DFT results

Sn2As2Te5 (space group P-3m1, no. 164), S_Te (next to 3 As), on 1 of 20 sublattice sites | DFT-LDA (remark: doubtful: it includes the strain energy of another functional's geometry) | energy of substitution 0.08 eV
A15 Cr3Rh, Cu_Rh, on 1 of 8 sublattice sites | r²SCAN-L (remark: doubtful: it includes the strain energy of another functional's geometry) | energy of substitution 0.44 eV
TaWN (space group P31m, no. 157), C_N (site 2 of 2), on 1 of 9 sublattice sites | rMS-RPBEl (remark: doubtful: it includes the strain energy of another functional's geometry) | energy of substitution 0.06 eV
coesite (silica), Li_Si (site 1 of 2), on 1 of 8 sublattice sites | r2SCAN meta-GGA | energy of substitution 10.26 eV
yttrium tetraboride (space group P4/mbm, no. 127), Ca_Y, on 1 of 8 sublattice sites | optB88-vdW (remark: doubtful: it includes the strain energy of another functional's geometry) | energy of substitution 0.89 eV
ordered CdS0.25Te0.75 (space group Amm2, no. 38), Bi_Te (site 2 of 2), on 1 of 12 sublattice sites | DFT (PBEsol) | energy of substitution 1.92 eV
CuAu-ordered copper aluminum diselenide, Pb_Cu, on 1 of 8 sublattice sites | r²SCAN+rVV10 | energy of substitution 1.83 eV
Ta3MoS6Se2 (space group Imm2), Sb substituting for S (site 2 of 3), 1 in 12 | HSE06+D3(BJ) | energy of substitution 2.61 eV